First-principles data

Compound; Space group; System; Theory; Remark; Result
amorphous SiO2 surface bearing 4.1 OH groups per nm²; -; "reaction [C4H12NSi]* + Ru(acac)2(CO)2 → [C4H12NSi]Ru(acac)2(CO)* + CO (Ru(acac)2(CO)2 = bis(acetylacetonato)dicarbonylruthenium) at a full inhibitor layer of bis(dimethylamino)dimethylsilane (bound by SiMe2(NMe2)2 + H* → SiC4H12N* + C2H7N; 2.1 per nm²), cell footprint 1.45 nm²"; r2SCAN+rVV10; "one patch of a glass that a learned potential made; the slab has a lower form"; "transition-state Ru–N distance (reacting atoms) 2.18 Å; transition-state Ru–C distance (reacting atoms) 2.57 Å"
Te-doped Si3Ge (P-4m2, 2.08% of Si sites substituted, 7.5×10²⁰ cm⁻³); -; ordered alloy, periodic array of neutral dopants, site beside 2 Si and 2 Ge, at the undoped r2SCAN lattice, site symmetry mm2, no spin-orbit coupling; HSE06 on r2SCAN geometries; "this method missed its lab check; another form is close in energy, and other methods may prefer it"; "free-carrier optical mass for light polarised along c (rigid-band host, equal electron concentration) 0.470 mₑ; optical effective mass normal to c of the undoped host at the same electron density in the rigid-band approximation 0.435 mₑ"
amorphous Al2O3 surface bearing 7.2 OH groups per nm²; -; "reaction Hhfac → hfac* + H* (by O-H scission; Hhfac = hexafluoroacetylacetone (enol)), cell footprint 1.11 nm²"; optB88-vdW//r2SCAN+rVV10; "not checked against measurements; one patch of a glass that a learned potential made; the path is probably at a poor site; the slab has a lower form"; reaction energy from the separated reactants to the adsorbed products -1.02 eV
monoclinic ZrO2; P21/c; La on Zr's site, charge 0, spin 1/2, about C1 symmetry, nucleus: O with 2 Zr at 2.05 to 2.12 Å, 1 O at 2.10 Å and 1 La at 2.37 Å, with the most spin; r2SCAN on HSE06 geometries; "a lower, rearranged state exists; in a test radical the isotropic part was over 25% off the all-electron value"; "isotropic ¹⁷O hyperfine constant A_iso -77.7 MHz; anisotropic part b of the ¹⁷O hyperfine interaction (A∥ = a_iso + 2b) -76.4 MHz"
the gas-phase reaction [SrMe2]2 → 2 SrMe2; -; -; CCSD(T)//PBE0-D3(BJ); not checked against measurements; dissociation enthalpy at 298 K 240.5 kJ/mol
amorphous InGaZnO4 (cooled at 270 K/ps); -; "In atom (bonded to 5 O; to 4 O without the defect; 2.50 Å from the defect) at an O vacancy holding two H (charge +2; as one H on metal and a hydroxyl; the missing O was bonded to 2 In and 2 Ga; nearest metals Ga at 1.8 Å, In at 2.0 Å, Ga at 2.4 Å, In at 2.6 Å and In at 3.7 Å)"; r²SCAN; "such values missed their lab check, which had only other elements; a learned potential made the glass"; "C_Q (e²qQ/h) of ¹¹⁵In -292 MHz; electric field gradient asymmetry parameter 0.48"
near-interface N dangling bond back-bonded to two Si and one Al for Si3N4 on polar Al0.25Ga0.75N faces; -; 1.2 Å into the amorphous Si3N4 from interface 1, the metal face, (0001), of Al0.25Ga0.75N against Si3N4, total charge 0, reaction: N-H + H′2 → N-H′ + HH′; r²SCAN; "one path at one site in one model; an end point may not be fully relaxed; more than one step, with one saddle converged; not checked against measurements"; activation barrier in the forward direction 1.21 eV
gaseous tetraethyltin (SnEt4); -; "C atom (bonded to 3 H and C; one of 4 alike), isolated molecular species"; PBEsol ΔSCF on r2SCAN+rVV10 geometries; -; "C 1s BE (vs. E_vac, one-point calibration to experiment) 290.36 eV; EB(C 1s) − EB(C 1s of C bonded to 4 H in gas-phase CH4) -0.48 eV"
gaseous TaCl4I⁺; -; doublet, cation of: tetrachloroiodotantalum; ωB97X-D3(BJ); -; "ZPE correction 0.169 eV; lowest harmonic vibrational frequency 15 cm⁻¹; highest harmonic vibrational frequency 469 cm⁻¹"
rutile SnO2; -; molybdenum replacing tin, direction-averaged, defect charge +2, carrier-phonon scattering not included; PBEsol (partly with r2SCAN force constants) + T-matrix and Boltzmann transport; "the same calculation in r2SCAN missed its lab check on dopants that give free carriers; the defect's scattering is probably a little low; the change in the bonds probably reaches beyond the atoms calculated"; "critical defect concentration for a 10% drop in κL at 300 K 2.3e+19 per cm³; critical defect concentration for a 50% drop in κL at 300 K 3.3e+20 per cm³"
TiN/Al0.67Sc0.33N/TiN stack in short circuit ((0001)-oriented wurtzite film, Ti-terminated (111) electrodes); -; 8 cation planes thick, ordered alloy with zigzag chains of the rarer cation, rock-salt TiN strained to fit the film, single domain, with 1/3 N added for each outermost cation at its top interface, polarized away from the top interface; PBEsol on r2SCAN+rVV10 geometries; "the same calculation in HSE06 missed its lab check; the electrode is strained by up to 5.6%; an interface reacted; carriers spilled into the film in r2SCAN+rVV10, so barriers and fields reflect a pinned band edge, not the interface"; "electron barrier height for polarization directed away from the interface -0.42 eV; electron Schottky barrier height with polarization pointing toward the interface 1.57 eV; hole Schottky barrier height with polarization pointing away from the interface 3.39 eV; hole Schottky barrier height with polarization pointing toward the interface 1.40 eV"
Y-substituted wurtzite Al0.75Sc0.25N (8.33% cation-site substitution); -; (0001) film, +2% epitaxial strain, one Al32Sc12Y4N48 SQS supercell; LDA; not checked against measurements; vL along c at constant D 8.23 km/s